Computed values

At the PBEsol level, Pd3Fe2Mn2 in Imm2, no. 44 (shear strain of +6.75% between the [100] and [010] directions) (remark: doubtful) shows an average nearest-neighbour interatomic distance of 2.472 Å, a minimum first-shell coordination distance d_min of Mn of 2.370 Å and a longest Mn bond length in the first coordination shell of 2.979 Å. At the HSE06 level, AlScGa2O6 in C2/m, no. 12 (at the lattice parameters of Lu2ScAlO6) shows an average nearest-neighbour interatomic distance of 1.908 Å and an average distance from the Ga site to its 5 nearest neighbors of 2.036 Å. According to r2SCAN, Lu2AlNbO7 in Cm (+1.6% biaxial strain in the (001) plane, other dimensions held) has an average nearest-neighbour interatomic distance of 1.892 Å, a minimum first-shell coordination distance d_min of Al of 1.790 Å and a longest Al bond length in the first coordination shell of 1.823 Å. According to r2SCAN+D3(BJ), C3H5N3O8 in Cmc21 (-1.5% biaxial strain in the (001) plane, other dimensions held) has an average nearest-neighbour interatomic distance of 1.178 Å, a minimum first-shell coordination distance d_min of C of 1.086 Å and a longest C bond length in the first coordination shell of 1.087 Å. At the r2SCAN level, Pb4Au4YLa3 in C2/m, no. 12 (at the lattice parameters of La3YAu4Ge4) shows an average nearest-neighbour interatomic distance of 2.772 Å and an average distance from the Pb site to its 3 nearest neighbors of 2.653 Å. According to r2SCAN, GaAlZn2Au4La2 in C222, no. 21 (shear strain of +5.4% between the [100] and [010] directions) has an average nearest-neighbour interatomic distance of 2.710 Å and a longest La bond length in the first coordination shell of 3.595 Å. At the PBEsol level, Au2V in Cmcm, no. 63 ((001) plane strained biaxially by -1.5%, remaining dimensions unchanged) (remark: doubtful: the cell's symmetry or starting geometry may have kept it from a lower structure) shows an average nearest-neighbour interatomic distance of 2.713 Å, a minimum first-shell coordination distance d_min of V of 2.713 Å and a longest V bond length in the first coordination shell of 2.789 Å. At the PBEsol level, InFeGaF6 in C2 (spins 90° spiral) shows an average nearest-neighbour interatomic distance of 2.018 Å. According to r2SCAN+rVV10, Sn4S3Se in Pmm2, no. 25 (at the lattice parameters of Pb4S3Se) has an average nearest-neighbour interatomic distance of 2.587 Å and an average distance from the Sn site to its 5 nearest neighbors of 2.924 Å. According to PBEsol, NiFe7 in Cmmm, no. 65 ((001) plane strained biaxially by +3.6%, remaining dimensions unchanged) has an average nearest-neighbour interatomic distance of 2.440 Å, a minimum first-shell coordination distance d_min of Ni of 2.440 Å and a longest Ni bond length in the first coordination shell of 2.500 Å. According to PBEsol, Cr2VAl2N5 in R3m, no. 160 (at the lattice parameters of Hf2VCr2N5) (remark: doubtful) has an average nearest-neighbour interatomic distance of 2.091 Å and an average distance from the Al site to its 6 nearest neighbors of 2.126 Å. According to r2SCAN, Al2B3P4As in R3m, no. 160 ((0001) plane strained biaxially by -3%, remaining dimensions unchanged) has an average nearest-neighbour interatomic distance of 2.062 Å, a minimum first-shell coordination distance d_min of Al of 2.216 Å and a longest Al bond length in the first coordination shell of 2.352 Å. At the PBEsol level, cinnabar CdTe in P3_121, no. 152 (shear strain of +4.5% between the [11-20] and [1-100] directions) shows an average nearest-neighbour interatomic distance of 2.818 Å, a minimum first-shell coordination distance d_min of Cd of 2.814 Å and a longest Cd bond length in the first coordination shell of 2.844 Å. At the PBEsol level, Rb2K2ZnBi2 in R-3m (on the lattice of Cs2K2ZnBi2) shows an average nearest-neighbour interatomic distance of 3.193 Å and an average distance from the Rb site to its 6 nearest neighbors of 3.863 Å. At the HSE06 level, AlSr2BaO4F in I4/mcm, no. 140 ((110) plane strained biaxially by -2.4%, remaining dimensions unchanged) shows an average nearest-neighbour interatomic distance of 2.106 Å, a minimum first-shell coordination distance d_min of F of 2.513 Å and a longest F bond length in the first coordination shell of 3.093 Å. At the r2SCAN level, Tl4SiGeS10 in P1, no. 1 (at the lattice parameters of In4SiGeS10) shows an average nearest-neighbour interatomic distance of 2.272 Å and an average distance from the Tl site to its 4 nearest neighbors of 2.610 Å. At the r2SCAN level, SrAuO2 in Cmmm (remark: doubtful: two programs disagree under PBEsol) shows an average nearest-neighbour interatomic distance of 2.189 Å. At the r2SCAN level, CrMn2ZnO6 in R3, no. 146 ((0001) plane strained biaxially by +1.5%, remaining dimensions unchanged) shows an average nearest-neighbour interatomic distance of 1.959 Å, a minimum first-shell coordination distance d_min of Mn of 1.942 Å and a longest Mn bond length in the first coordination shell of 2.047 Å. According to r2SCAN, AlIn2PAs2 in Pm, no. 6 ([001] axis strained by +2%, remaining dimensions unchanged) has an average nearest-neighbour interatomic distance of 2.521 Å, a minimum first-shell coordination distance d_min of Al of 2.389 Å and a longest Al bond length in the first coordination shell of 2.567 Å. At the PBEsol level, Ni5Pt2Co in I4/mmm, no. 139 ([001] axis strained by +1.5%, remaining dimensions unchanged) shows an average nearest-neighbour interatomic distance of 2.490 Å, a minimum first-shell coordination distance d_min of Pt of 2.614 Å and a longest Pt bond length in the first coordination shell of 2.645 Å. At the r2SCAN level, Co2Ru2TiHfSc2 in P4mm, no. 99 (shear strain of +3.38% between the [001] and [110] directions) shows an average nearest-neighbour interatomic distance of 2.653 Å, a minimum first-shell coordination distance d_min of Ti of 2.590 Å and a longest Ti bond length in the first coordination shell of 2.694 Å. At the HSE06 level, GaB2As3 in Imm2 (on the lattice of GaB2P3) shows an average nearest-neighbour interatomic distance of 2.037 Å and an average distance from the As site to its first coordination shell of 2.003 Å. According to r2SCAN, Mo3Ga2 in P4/mbm (on the lattice of Mo3Al2) has an average nearest-neighbour interatomic distance of 2.529 Å and an average distance from the Ga site to its 9 nearest neighbors of 2.600 Å. At the r2SCAN level, Ta5Ti2 in R-3m, no. 166 ([11-20] axis strained by +2%, remaining dimensions unchanged) shows an average nearest-neighbour interatomic distance of 2.819 Å, a minimum first-shell coordination distance d_min of Ti of 2.800 Å and a longest Ti bond length in the first coordination shell of 2.912 Å.